Ga7P3As4 in #160, neutral As vacancy (VAs) (site 2 of 4), 42-atom cell, μi = μi(pure element) by LDA (remark: doubtful: it includes the strain energy of another functional's geometry) -> defect formation energy 3.33 eV